Calculated properties

Q: What does PBE give for Cs₃NbO₈ (space group I4̄2m, No. 121) (remark: doubtful)?
A: The hole effective mass mh* harmonically averaged over directions is 5.046 m0.

Task: estimate the rSCAN result for rutile SnO₂ (space group P4₂/mnm, No. 136).
Answer: hole effective mass mh* harmonically averaged over directions 1.462 m0

Q: What does GFN1-xTB (tight binding) give for ordered Hf₀.₂₅Ti₀.₇₅O₂ (space group P2/m, No. 10) (-1.5% equibiaxial strain in (100))?
A: The hole effective mass mh* harmonically averaged over directions is 0.938 m0, the ΔE vs. the undeformed cell is 3.141 meV per atom and the average in-plane stress (σxx + σyy)/2 (tensile > 0) is -3.385 GPa.

Q: What does optB88-vdW+U give for CdHgZn2S4 (space group P3m1)?
A: The hole effective mass mh* harmonically averaged over directions is 0.317 m0.

Task: estimate the PBEsol result for rhombohedral BiAlO3 (space group R3c) (-3% biaxial strain in the (0001) plane).
Answer: hole effective mass mh* harmonically averaged over directions 1.885 m0 and average in-plane stress (σxx + σyy)/2 (tensile > 0) -13.45 GPa

Q: What does PBEsol give for ZrO2 (space group P42/nmc) (on the lattice of SnO2) (remark: doubtful)?
A: The hole effective mass mh* harmonically averaged over directions is 1.251 m0.

Q: What does r2SCAN+D3(BJ) give for ordered In₀.₂₅Ga₀.₇₅Se (space group Cm, No. 8) (+0.8% equibiaxial strain in (100))?
A: The hole effective mass mh* harmonically averaged over directions is 0.259 m0, the ΔE vs. the undeformed cell is 1.063 meV per atom and the average in-plane stress (σxx + σyy)/2 (tensile > 0) is 0.875 GPa.

Task: estimate the PBEsol result for MnS (space group Cmc21) (+1.5% shear strain between [100] and [010]) (remark: doubtful).
Answer: hole effective mass mh* harmonically averaged over directions 1.230 m0